DFT results

formula; space group; case; method; remark; result
the gas-phase dissociation RuH3⁻ → RuH2⁻ + H; -; -; ωB97M-V//ωB97X-D3(BJ); "not checked against measurements; a ground state's spin is unsure"; dissociation energy at 0 K 2.49 eV
AlIr; #221; randomly placed interstitial H atoms, 11.8 defects per 100 lattice sites; r2SCAN on PBEsol geometries; "a cell changed shape, which a film might not allow; not fully relaxed"; density of states at the Fermi level 0.21 states/(eV atom)
gaseous SiMeF3; -; name: trifluoro(methyl)silane; binary-encounter-Bethe (BEB) theory on Hartree-Fock orbitals with an ωB97M-V threshold; not checked against measurements; "total electron-impact ionization cross section at 200 eV 6.60 Å²; total electron-impact ionization cross section at 500 eV 4.25 Å²; total electron-impact ionization cross section at 1000 eV 2.68 Å²"
gaseous WSF4 in the saturated vapor over solid WSF4; -; chain structure, space group Pca21, 8 formula units per primitive cell; r2SCAN+rVV10//rev-vdW-DF2; "the same calculation in rev-vdW-DF2 missed its lab check on differences between like compounds; melting and decomposition are ignored"; mole fraction (at the temperature where the vapor pressure is 1 Torr) 1
bond scission of adsorbed PF2 that gives PF* and F* on ruthenium (0001); -; -; RPBE//rev-vdW-DF2; not checked against measurements; reaction energy (each species adsorbed separately) -0.06 eV
alpha-quartz SiO2; #154; point defect Ge_Si, charge -1, spin 1/2, about C1 symmetry, nucleus: O with 1 Si at 1.59 Å and 1 Ge at 1.88 Å, 1.88 Å from the atom with the most spin, mean of 2 alike; r2SCAN on HSE06 geometries; "a lower, rearranged state exists; the sign means little, as η is near 1"; quadrupole coupling eQVzz/h of ¹⁷O -3.72 MHz
Si dangling bond back-bonded to one Ge, one O and one Si near the interface of HfO2/SiO2 on Si0.75Ge0.25(001) pseudomorphically strained to Si; -; 0.6 Å into the Si0.75Ge0.25 from interface 1, the upper (001) face of Si0.75Ge0.25 against SiO2, total charge 0, reaction: among the atoms of Si-Cl + H2O, a step that breaks Si-Cl and O-H and forms Si-O, Hf-Cl and O-H; HISS; "one path at one site in one model; not checked against measurements"; reaction energy (final less initial state) -2.18 eV
gaseous MnS⁺; -; quintet, cation of: manganese monosulfide; ωB97M-V//ωB97X-D3(BJ); spin-contaminated; electronic energy of the septet relative to the quintet 0.33 eV
amorphous WO3 with 4.1 OH per nm² (a model of tungsten's native oxide); -; reaction O-H* + Hf(MeCp)2Me(OMe) → O-Hf(MeCp)2(OMe)* + CH4 (Hf(MeCp)2Me(OMe) = methoxo(methyl)bis(methylcyclopentadienyl)hafnium), 1.46 nm² cell, gas at 10 Pa; transition-state theory on r2SCAN+rVV10; "this method missed its lab check on sticking probabilities; an approximate top, which may be no true saddle; one patch of a glass that a learned potential made"; "log10 of the net rate per site in s⁻¹, ignoring competing reactions (150 °C) 4.1; log10 of the net rate per site in s⁻¹, ignoring competing reactions (250 °C) 4.1; log10 of the net rate per site in s⁻¹, ignoring competing reactions (350 °C) 3.9; log10 of the net rate per site in s⁻¹, ignoring competing reactions (450 °C) 3.4"
Mo(111) surface reaction step MoCl5(s) + SiH3(s) → MoCl4(s) + SiH3Cl(s), with (s) denoting an adsorbed surface species; -; -; optB88-vdW//rev-vdW-DF2; this method puts whole depositions too far uphill; reaction energy (each species adsorbed separately) 1.15 eV
sublimation of Re2(CO)10; -; C2/c molecular crystal with 2 formula units in the primitive unit cell; r2SCAN-D4//rev-vdW-DF2; the same calculation in rev-vdW-DF2 missed its lab check on differences between like compounds; "static sublimation energy (no vibrations) 97.1 kJ/mol; sublimation enthalpy at 298 K 92.4 kJ/mol; D4 dispersion part of the static sublimation energy 66.0 kJ/mol"
bare CoSi2(111), ending in a Si-Co-Si trilayer; -; "Al atom (in C2H5Al; bonded to C, and to 3 Si and 3 Co of the surface) of reacted AlEt3 (split into C2H5Al (on Co and Si) and 2 × C2H5 (on Si)), coverage 0.91 per nm²"; PBEsol ΔSCF on r2SCAN+rVV10 geometries; "its lab check passed, but had no case like this; its calibration, in a metal, may not carry over; other products may be lower"; core-level Al 2p3/2 binding energy (from the Fermi level, calibrated to one measured line) 72.58 eV
a-InGaZnO4 (cooling rate 3 K/ps); -; O atom (bonded to 3 In and 1 Ga at 1.80 to 2.38 Å), quenched, defect-free, sample ID 3; HSE06 on r2SCAN geometries; "such values missed their lab check; a learned potential made the glass"; quadrupole coupling C_Q of ¹⁷O -3.38 MHz
a-Si3N4 surface bearing 4.3 NH2 groups and 4.3 NH groups per nm²; -; N,N-dimethylaniline adsorbed, supercell area of 1.16 nm²; optB88-vdW//r2SCAN+rVV10; "not checked against measurements; one patch of a glass that a learned potential made; the reference surface relaxed to a lower form; the slab has a lower form"; molecular adsorption energy (negative if bound) -0.93 eV
vapor-phase oxidative addition (OA) step CuI + SiH2Cl2 → Cu(SiH2Cl)ClI; -; -; ωB97X-D3(BJ); -; "Hirshfeld charge on the Cu in the first reactant 0.36 e; Si-Cl distance (reacting bond in the second reactant) 2.04 Å; Si-Cl Mayer bond order (reacting bond in the second reactant) 1.18; Hirshfeld charge on the Si in the second reactant 0.35 e"
the reaction Ir(acac)(CO)2* + O* → Ir(CH3C(O)CC(CH3)O)(CO)2* + OH* on Ir(111); -; acac: acetylacetonate; harmonic transition-state theory on optB88-vdW//rev-vdW-DF2; the same calculation in rev-vdW-DF2 missed its lab check on barriers; "log10 of the forward rate constant in s⁻¹ (200 °C, per site at unit coverages) -3.9; log10 of the forward rate constant in s⁻¹ (300 °C, per site at unit coverages) -1.1; log10 of the forward rate constant in s⁻¹ (400 °C, per site at unit coverages) 0.8; log10 of the backward rate constant in s⁻¹ (300 °C, per site at unit coverages) 1.4"
Ti2CN; #141; Cu diffusion by exchange with a vacancy, alloy with ordered site occupancy, diffusing atom at a Ti lattice site, forming a pair with a missing Ti atom; optB86b-vdW on r2SCAN geometries; "not checked against measurements; activation energies built on it missed their lab check"; "migration barrier (in all three dimensions) 3.41 eV; top of the highest hop in which the guest moves (above the lowest guest-vacancy pair) 0.75 eV"
V_O near the interface of an amorphous Al2O3 layer on bixbyite In2O3(001); -; 7.3 Å into the bixbyite In2O3 from interface 1, at a site bonded to 4 In; HSE06; "one site in one model; not converged with the cell's size; this method missed its lab check"; effective correlation energy U (charge +1) 0.07 eV
CHC(ads) on (Al,Sc)-terminated Al3Sc(111) with preadsorbed Al (13.8 nm⁻²); -; A = 1.16 nm²; r2SCAN+rVV10//rev-vdW-DF2; the same calculation in rev-vdW-DF2 missed its lab check on clean surfaces; "formation energy (against CH4(g) and H2(g)) 3.10 eV; change in adsorption energy from the clean surface (positive if weaker) -0.04 eV"
free-standing (001) slab of polar orthorhombic (Pca21) ZrO2 with 6 cation layers; -; bulk polarization along c, 1×2 supercell, F⁻ bound to the positive termination and F in place of O on the negative one, 1 of each per 53 Å² cell; r2SCAN+rVV10; "not checked against measurements; includes the effect of the field from its faces' net charge"; "excess stress per face along the cell's 5.06 Å edge (positive if tensile) -1.33 N/m; excess stress per face perpendicular to the cell's 5.06 Å edge (positive if tensile) 2.70 N/m; magnitude of the shear excess stress per face along the cell's 5.06 Å edge 1.00 N/m"
gas-phase reaction TaCl2(OH)3 → TaCl(OH)3 + Cl; -; -; ωB97M(2)//PBE0-D3(BJ); -; bond dissociation enthalpy at 298 K 419.9 kJ/mol
bare Si(100) in the p(2×2) buckled-dimer reconstruction; -; "surface Si atom (bonded to 3 Si, and to N of the adsorbate; 0.3 Å below the adsorbate-free surface's top heavy atom) beside the adsorbed product of the step HfCp(NMe2)3 → Hf(C5H5)(NMe2)2* + NMe2*, surface coverage 0.85 nm⁻²"; HSE06 ΔSCF on r2SCAN+rVV10 geometries; "its lab check passed, but had no case like this; the product may have lower forms"; "core-level Si 2p3/2 binding energy (from the vacuum level of the adsorbate-free surface, calibrated to one measured line) 105.02 eV; core-level Si 2p3/2 binding-energy shift (relative to the substrate's own line) 0.72 eV"
TaN; P-6m2; free-standing 1.88 nm thick (0001) film, 13 atomic layers, both faces Ta-terminated; RPBE on rescaled r2SCAN geometries; functionals differ widely on its moments; largest atomic magnetic moment 0.00 μB
missing O atom near the interface of amorphous Al2O3 with amorphous InGaZn4O7; -; z = 2.2 Å into a-InGaZn4O7 (z = 0 at interface 1), bonding neighbors: 4 Zn; HISS; "one site in one model; a metastable level in HSE06; the same calculation in HSE06 missed its lab check"; transition level above valence band of amorphous InGaZn4O7 (+1/0) 2.25 eV